In4TeS3 in Pm, Se substituting for Te, 1 in 4 / DFT (r2SCAN) / substitution energy: -0.7 eV
TiP-type ZrP, Hf at the Zr position, 1 in 16 / MACE-MPA-0 (machine-learned potential) / substitution energy: 0.2 eV
monoclinic cesium rubidium copper phosphide CsRb₃Cu₂P₂ in Pm, K at the Cs position, 1 in 4 / r2SCAN+D3(BJ) (remark: doubtful: it includes the strain energy of another functional's geometry) / substitution energy: -0.1 eV
tetragonal zirconium titanium silicide Zr₂TiSi₂ in P4/mbm, vanadium at the Ti position, 1 in 6 / PET-OMAD-S (machine-learned potential) / substitution energy: 0.5 eV
orthorhombic GaAgSTe in I2₁2₁2₁, Se at the Te position, 1 in 8 / PET-OMAD-S+D3(BJ) (machine-learned potential) / substitution energy: -0.5 eV
rhombohedral intermetallic La₃Ir₂ in R-3, Hf at the La position (14-fold site), 1 in 18 / DFT (PBEsol) / substitution energy: 0.0 eV
In6Se3S5 in R3m, Al substituting for In (next to 4 S), 1 in 12 / DFT (r2SCAN) / substitution energy: -0.9 eV
L10 PtCo, Ta at the Co position, 1 in 16 / PET-OMat-S (machine-learned potential) / substitution energy: -1.7 eV
yuanjiangite (SnAu), Pt at the Au position, 1 in 16 / hybrid DFT (HSE06) / substitution energy: -1.0 eV
Heusler NbCo2Al in Fm-3m, V substituting for Nb, 1 in 8 / DFT (r2SCAN) / substitution energy: 0.2 eV
Sc2Nb3Ge3 in Amm2, Sb substituting for Ge (site 2 of 4), 1 in 12 / DFT (r2SCAN) / substitution energy: 0.5 eV
Cu3AsTe4 in Pmn21, Sb substituting for As, 1 in 4 / DFT (PBEsol) / substitution energy: -0.1 eV
chalcopyrite AgGaSe2 in I-42d, Te substituting for Se, 1 in 16 / DFT (PBEsol) / substitution energy: 0.5 eV
rocksalt GaN, Hf at the Ga position, 1 in 27 / PET-OMat-S (machine-learned potential) / substitution energy: -3.4 eV
orthorhombic scandium germanide ScGe₂ in Cmcm, Ga at the Ge position (next to 2 Ge and 6 Sc), 1 in 36 / DFT (r2SCAN) / substitution energy: 0.3 eV
hexagonal intermetallic BaZnPb in P6₃/mmc, Mg at the Zn position, 1 in 8 / DFT (r2SCAN) / substitution energy: 0.0 eV
L12 Rh₃Ta, Na at the Ta position, 1 in 8 / rMS-RPBEl (remark: doubtful: it includes the strain energy of another functional's geometry) / substitution energy: 4.2 eV
trigonal intermetallic Cu₂In₃ in P-3m1, Cd at the In position (11-fold site), 1 in 18 / PET-OMat-S (machine-learned potential) / substitution energy: -0.1 eV
orthorhombic intermetallic AuCuAl in Ama2, Pd at the Au position, 1 in 12 / DFT (r2SCAN) / substitution energy: -0.7 eV
hexagonal Ti₄C₂GeSn in P-6m2, Zn at the Sn position, 1 in 4 / DFT-LDA (remark: doubtful: it includes the strain energy of another functional's geometry) / substitution energy: 0.1 eV
SrMnSb2 in P4/nmm, Cd substituting for Sb (8-fold site), 1 in 16 / DFT (r2SCAN) (remark: not the ground state; doubtful) / substitution energy: 0.5 eV
tetragonal BeMgSi₂As₄ in I-4, Sb at the Si position (site 2 of 2), 1 in 16 / DFT (PBEsol) (remark: doubtful) / substitution energy: 1.2 eV
TiCu7Al5 in C2, Zn substituting for Al (next to 6 Cu), 1 in 10 / TM (remark: doubtful: it includes the strain energy of another functional's geometry) / substitution energy: 0.5 eV
rhombohedral GeSb₂Te₄ in R3m, In at the Sb position (site 2 of 2), 1 in 8 / hybrid DFT (HSE06) (remark: doubtful: it includes the strain energy of another functional's geometry) / substitution energy: -0.6 eV
hexagonal intermetallic LaZrNi₄Ga₂ in P-6m2, Pb at the Ga position, 1 in 8 / hybrid DFT (HSE06) / substitution energy: 1.2 eV
monoclinic barium yttrium fluoride BaYF₅ in C2/c, Eu at the Y position, 1 in 4 / hybrid DFT (HSE06) (remark: doubtful: it includes the strain energy of another functional's geometry) / substitution energy: 1.8 eV
NiTe in R3m, P substituting for Te, 1 in 15 / DFT (PBEsol) / substitution energy: 0.0 eV
trigonal iridium aluminum silicide IrAl₆Si₂ in P31m, Ru at the Ir position, 1 in 6 / DFT (r2SCAN) / substitution energy: 0.8 eV
Cr3Si-type AlMo₃, Sn at the Al position, 1 in 8 / DFT-LDA (remark: doubtful: it includes the strain energy of another functional's geometry) / substitution energy: 1.4 eV
monoclinic ZnCu₂SiSTe₃ in Cm, As at the Te position (site 1 of 2), 1 in 12 / DFT-LDA (remark: doubtful: it includes the strain energy of another functional's geometry) / substitution energy: 0.5 eV
PbCdSn2Se4 in P2/m, Br substituting for Se (next to 1 Cd, 2 Pb and 3 Sn), 1 in 16 / r2SCAN+SOC (remark: doubtful: it includes the strain energy of another functional's geometry) / substitution energy: 0.0 eV
hexagonal barium silicide BaSi₂ in P6/mmm, Pd at the Si position, 1 in 24 / DFT (r2SCAN) (remark: doubtful) / substitution energy: -2.1 eV